AM05 predicts that BaMgSr (space group F4̄3m) has a D(E) averaged from about 0.2 eV below to about 0.2 eV above E_F of 1.638 states/eV per atom and a mean Fermi velocity ⟨v_F⟩ of 2.606 10⁵ m/s.
DFT (r2SCAN) gives BaCl₂HgO₂Sn (space group Cm) a static dielectric constant of 18.9.
PET-OMat-S+D3(BJ) (machine-learned potential) predicts that Ga2CS (space group I-42d) has a Hill shear modulus of 67.69 GPa, a Hill Young's modulus E_H of 167.5 GPa, an elastic modulus C11 of 169.6 GPa, an elastic modulus C12 of 71.71 GPa, an elastic modulus C13 of 75.81 GPa and an elastic modulus C33 of 170.9 GPa.
DFT-PBEsol gives Rb4HClBr2 (space group P2/m) a Debye temperature derived from elastic moduli of 154.0 K.
SevenNet-l3i5 (machine-learned potential) predicts that GdTeCl (space group P4/nmm) has a cell volume per atom of 26.5 Å³ per atom.
PET-OMAD-S (machine-learned potential) predicts that B1 OZn (+1.5% biaxial strain parallel to (110), zero out-of-plane strain) has an energy difference ΔE with respect to the unstrained lattice of 5.131 meV per atom and a mean in-plane normal stress in the tension-positive convention of 5.506 GPa.
r2SCAN0 predicts that HgO (space group Pmmn) has a calculated min. direct gap of 2.845 eV.
DFT-PBEsol predicts that CuNi₂PdSc₄ (space group R3̄m) has a D(E) averaged from about 0.2 eV below to about 0.2 eV above E_F of 0.656 states/eV per atom.
r2SCAN+rVV10 gives CGePbSn (space group P4̄m2) a calculated energy gap of 0.00 eV.
hybrid DFT (HSE06) gives PSbSiZn (space group I2₁2₁2₁) (lattice fixed to that of ZnSiPAs) a mean nearest-neighbor separation of 2.301 Å and an avg. NN distance at the Sb site (4 neighbors) of 2.474 Å.
DFT (LDA) predicts that AlGa₂LaSb₄ (space group C2/m) (remark: doubtful: it includes the strain energy of another functional's geometry) has a ΔE_f of -0.18 eV/atom.
SCAN+rVV10 predicts that Sr2PtCo3 (space group R-3m) (remark: doubtful: it includes the strain energy of another functional's geometry) has a ΔE_f of -0.06 eV/atom.